Li2TlRhF6 (C2/c) by r²SCAN => nearest-neighbour bond length d(Li–F) 1.83 Å, nearest-neighbour bond length d(Rh–F) 1.97 Å, nearest-neighbour bond length d(Tl–F) 2.63 Å
YAu3Ga3 (P21/m) by r²SCAN => nearest-neighbour bond length d(Au–Ga) 2.55 Å, nearest-neighbour bond length d(Y–Au) 3.05 Å
SrLaTeSe (R3m) by r2SCAN+rVV10 => nearest-neighbour bond length d(La–Se) 3.09 Å, nearest-neighbour bond length d(Sr–Se) 3.10 Å, nearest-neighbour bond length d(La–Te) 3.23 Å
Fr2NaTlI6 (Fm-3m) by r2SCAN+rVV10 => nearest-neighbour bond length d(Tl–I) 2.97 Å, nearest-neighbour bond length d(Na–I) 3.07 Å, nearest-neighbour bond length d(Fr–I) 4.28 Å
SrNbGe₃ (P6₃/mmc) by r²SCAN => minimum Ge–Ge interatomic distance 2.57 Å, nearest-neighbour bond length d(Nb–Ge) 2.67 Å, nearest-neighbour bond length d(Sr–Ge) 3.22 Å
BaGa2Sn4 (Cmmm) by r²SCAN => minimum Ga–Ga interatomic distance 2.61 Å, nearest-neighbour bond length d(Ga–Sn) 2.92 Å, minimum Sn–Sn interatomic distance 3.00 Å, nearest-neighbour bond length d(Ba–Sn) 3.55 Å
K2NdSmS4 (P2/m) by r2SCAN+rVV10 => nearest-neighbour bond length d(Sm–S) 2.82 Å, nearest-neighbour bond length d(Nd–S) 2.85 Å, nearest-neighbour bond length d(K–S) 3.18 Å
LiYCuIn (F4̄3m) by r²SCAN => nearest-neighbour bond length d(Li–In) 2.88 Å, nearest-neighbour bond length d(Y–Cu) 2.88 Å
Er2RuIn (P4/mmm) by r²SCAN => nearest-neighbour bond length d(Er–Ru) 2.91 Å, nearest-neighbour bond length d(Er–In) 3.27 Å
Mn₄PaSnS₈ (R3m) by r²SCAN => nearest-neighbour bond length d(Mn–S) 2.36 Å, nearest-neighbour bond length d(Sn–S) 2.50 Å, nearest-neighbour bond length d(Pa–S) 2.63 Å
Ta4AlGe (I422) by r²SCAN => nearest-neighbour bond length d(Al–Ge) 2.56 Å, nearest-neighbour bond length d(Ta–Al) 2.69 Å
Tb₂Ni₂In (Cmmm) by r²SCAN => minimum Ni–Ni interatomic distance 2.40 Å, nearest-neighbour bond length d(Tb–Ni) 2.82 Å, nearest-neighbour bond length d(Ni–In) 2.85 Å